1. monoclinic Y3Mg2Zn2 (C2/m): DFT-r2SCAN Y-4d N(E_F) per eV per Y atom 1.42, Zn-3d N(E_F) per eV per Zn atom 0.013
2. Rh13Al2 (P-1): DFT-r2SCAN Rh-4d N(E_F) per eV per Rh atom 1.07, Al-3p N(E_F) per eV per Al atom 0.13
3. kappa-phase Hf9Mo4Co: DFT-r2SCAN Hf-5d N(E_F) per eV per Hf atom 0.69, Mo-4d N(E_F) per eV per Mo atom 0.80, Co-3d N(E_F) per eV per Co atom 0.58
4. orthorhombic SrPt5Al2 (Immm): DFT-r2SCAN Sr-4d N(E_F) per eV per Sr atom 0.18, Pt-5d N(E_F) per eV per Pt atom 0.24, Al-3p N(E_F) per eV per Al atom 0.22
5. monoclinic Sr2ZrIrO6 (P2_1/c): DFT-r2SCAN Sr-4d N(E_F) per eV per Sr atom 0.045, Zr-4d N(E_F) per eV per Zr atom 0.040, Ir-5d N(E_F) per eV per Ir atom 2.12, O-2p N(E_F) per eV per O atom 0.22
6. trigonal AcPtGeO6 (P312): DFT-r2SCAN Pt-5d N(E_F) per eV per Pt atom 0.79, Ac-6d N(E_F) per eV per Ac atom 0.030, Ac-5f N(E_F) per eV per Ac atom 0.026, Ge-4s N(E_F) per eV per Ge atom 0.005, Ge-4p N(E_F) per eV per Ge atom 0.015, O-2p N(E_F) per eV per O atom 0.21
7. orthorhombic PdCu4Au3 (Pmma): DFT-r2SCAN Pd-4d N(E_F) per eV per Pd atom 0.23, Cu-3d N(E_F) per eV per Cu atom 0.11, Au-5d N(E_F) per eV per Au atom 0.067
8. orthorhombic LiBa2Ag4Al5 (Amm2): DFT-r2SCAN Ba-5d N(E_F) per eV per Ba atom 0.73, Ag-4d N(E_F) per eV per Ag atom 0.050, Al-3p N(E_F) per eV per Al atom 0.40
9. Ba2Rh2Sn (C2/c): DFT-r2SCAN Ba-5d N(E_F) per eV per Ba atom 0.34, Rh-4d N(E_F) per eV per Rh atom 0.58, Sn-5s N(E_F) per eV per Sn atom 0.049, Sn-5p N(E_F) per eV per Sn atom 0.65
10. orthorhombic Y2AlGe2 (Immm): DFT-r2SCAN Y-4d N(E_F) per eV per Y atom 0.80, Al-3p N(E_F) per eV per Al atom 0.17, Ge-4s N(E_F) per eV per Ge atom 0.024, Ge-4p N(E_F) per eV per Ge atom 0.22
11. YSc2MgRh4 (R-3m): DFT-r2SCAN Y-4d N(E_F) per eV per Y atom 0.29, Sc-3d N(E_F) per eV per Sc atom 0.34, Rh-4d N(E_F) per eV per Rh atom 0.15
12. Ta2VRh5 (Pbam): DFT-r2SCAN Ta-5d N(E_F) per eV per Ta atom 0.28, V-3d N(E_F) per eV per V atom 0.98, Rh-4d N(E_F) per eV per Rh atom 0.34
13. hexagonal CaZrSe3 (P6_3/mmc): r²SCAN+rVV10 Ca-3d N(E_F) per eV per Ca atom 0.008, Zr-4d N(E_F) per eV per Zr atom 0.095, Se-4p N(E_F) per eV per Se atom 0.11
14. monoclinic La8FeCo2 (C2/m): DFT-r2SCAN La-5d N(E_F) per eV per La atom 0.82, La-4f N(E_F) per eV per La atom 0.082, Fe-3d N(E_F) per eV per Fe atom 0.64, Co-3d N(E_F) per eV per Co atom 0.46
15. Y3MgC3 (Pmma): r²SCAN+rVV10 Y-4d N(E_F) per eV per Y atom 0.41, C-2p N(E_F) per eV per C atom 0.11
16. hexagonal SrPt2Zn3 (P6/mmm): DFT-r2SCAN Sr-4d N(E_F) per eV per Sr atom 0.36, Pt-5d N(E_F) per eV per Pt atom 0.20, Zn-3d N(E_F) per eV per Zn atom 0.011